Compound; Symmetry; System; Theory; Remark; Result
Sc5AuAl4(110); P4/mmm; film 4.8 angstroms in thickness; DFT-PBEsol; -; electronic density of states near the Fermi level (within about 0.2 eV) 0.910 states/eV per atom
Zr6RuSe2; P-62m; -; AM05; -; mean atomic volume 19.2 Å³/atom
TaWRu6; P4/mmm; neutral missing Ta atom, relative to the pure elements, supercell of 32 atoms; SG4; doubtful: it includes the strain energy of another functional's geometry; formation energy E_f 5.25 eV
Pt2Cu; -; slab model of the (0001) surface, with a thickness of about 13 Å; LDA (VWN); doubtful; electronic density of states near the Fermi level (within about 0.2 eV) 1.093 states/eV per atom
ZrMnPt2(100); I4/mmm; film 12.0 angstroms in thickness; DFT-r2SCAN; -; "electronic density of states near the Fermi level (within about 0.2 eV) 0.584 states/eV per atom; spin polarization around the Fermi energy -17.60 %; maximum atom-resolved spin moment 4.543 Bohr magnetons"
NbWS4; P1; neutral H in an interstitial position, relative to the pure elements, supercell of 36 atoms; PET-OMat-S (machine-learned potential); doubtful: it includes the strain energy of another functional's geometry; formation energy E_f 0.05 eV
In2AlSb3(100); Pmmn; film 7.5 angstroms in thickness; DFT-r2SCAN; doubtful; E_vac − EF 4.16 eV
KNa3Cu4S4; C2/m; -; PET-MAD-S 1.6+D3(BJ) (machine-learned potential); -; "polycrystalline shear modulus in the Voigt-Reuss-Hill approximation 32.13 GPa; polycrystalline Young's modulus (Hill) 79.76 GPa; highest Γ-point phonon frequency of the simulation cell 351.6 cm^-1; KCuS–NaCuS mixing energy (P63/mmc endmembers as reference) 13.93 meV atom⁻¹; Poisson's ratio (Hill) 0.241; polycrystalline longitudinal sound velocity 5.017 km/s"
Zr2Zn3Al3; Pmmm; substitutional Sc on the Zr site, 1 in every 8 substituted; DFT-r2SCAN; -; electronic density of states near the Fermi level (within about 0.4 eV) 0.277 states/eV per atom
Sr2NbO4(100); I4/mmm; film 10.0 angstroms in thickness; DFT (LDA); -; E_vac − EF 2.29 eV
In10Sn4Bi; I4/m; -; DFT-r2SCAN; -; electronic density of states near the Fermi level (within about 0.4 eV) 0.392 states/eV per atom
strontium orthosilicate (Sr2SiO4); Fddd; -; DFT-PBEsol; -; static dielectric constant 8.6